DFT results

α-cristobalite SiO$_{2}$(101) surface with 4.9 single silanol groups per nm², surface O atom (bonded to H, and to C of the adsorbate; accepting an H bond from O, donating an H bond to O; 1.0 Å above the adsorbate-free surface's top heavy atom) beside reacted C2H2 (turned into C2H3O (with OH from the slab, on Si)), areal coverage of 0.61 per square nanometer by r2SCAN ΔSCF on r2SCAN+rVV10 geometries (remark: its lab check passed, but had no case like this; other products may be lower) -> O 1s binding energy (referenced to the vacuum level of the adsorbate-free surface, calibrated to one measured line) 538.98 eV, O 1s BE shift from the substrate signal 1.01 eV, initial-state term of ΔE$_{B}$(O 1s) relative to the substrate line 0.84 eV, final-state contribution to the O 1s core-level shift relative to the substrate peak 0.17 eV